Calculated properties

According to r²SCAN + transition-state theory with r²SCAN vibrations, WSi2 in I4/mmm (stoichiometric crystal) (remark: this method missed its lab check on diffusion in compounds; a lower path may exist; uses lower magnetic states in which it wasn't relaxed; may not be converged with the cell's size) has an E_a of the formula-unit net-transport diffusivity (not tracer) at 300 °C, ∥ c of 8.88 eV, a log10 of the mass-transport (not tracer) diffusion coefficient of whole formula units in cm²/s at 100 °C along the c axis of -117.4, a log10 of the mass-transport (not tracer) diffusion coefficient of whole formula units in cm²/s at 300 °C along the c axis of -75.5, a log10 of the mass-transport (not tracer) diffusion coefficient of whole formula units in cm²/s at 400 °C along the c axis of -63.9, a c-axis Arrhenius prefactor of the net-transport diffusivity of formula units, non-tracer of 300 cm²/s and a c-axis activation volume for net diffusive transport of whole formula units (not tracer diffusion) of 1.40 atomic volumes.